At the rev-vdW-DF2 level, CH3 adsorbed on Ir(211) precovered with 1.6 (EtCp) per nm² (1.82 nm² cell) shows a shortest bond from adsorbate C to surface Ir of 2.10 Å, a shortest bond from adsorbate H to surface Ir of 1.88 Å and a longest C-H bond length within the adsorbate of 1.19 Å.